DD-r2SCAN run on gallium nitride (GaN), fluorine–lithium complex (F(i)–Li(Ga)), net spin 0 μB at charge +1 and 1 μB at charge 0 (remark: the same atoms are lower as another defect; the spin is unsure; may be a broken-symmetry spin state) finished: donor level (1+/0) above Ev = 0.68 eV, donor level (1+/0) below Ec = 3.01 eV
G₀W₀@r2SCAN + r2SCAN relaxation energies run on magnesium aluminate spinel, ruthenium in an interstitial position (Ru(i)) (remark: a lower state may be missing; less sure for a partly filled d or f shell; a charge may not be stable; the host's gap may be too narrow; not converged with the cell's size; not checked against measurements) finished: double donor level (2+/1+) above Ev = 5.66 eV, donor level (1+/0) above Ev = 6.03 eV
HSE run on HZO (HfZrO4) (Pc), vacancy–gallium complex (V(O)–Ga(Hf)), on the O site with 2 Hf + 1 Zr neighbours at a mean 2.11 Å, net spin 1 μB at charge +2 and 0 μB at charge +1 (remark: the host itself traps this carrier about as well) finished: double donor level (2+/1+) above Ev = 0.52 eV, double donor level (2+/1+) below Ec = 5.10 eV
HISS run on monoclinic zirconium dioxide, interstitial oxygen (O(i)), net spin 0 μB at charge 0 and 1 μB at charge -1 (remark: one charge is never the lowest (negative U); this method missed its lab check) finished: acceptor level (0/1-) above Ev = 3.57 eV, acceptor level (0/1-) below Ec = 2.57 eV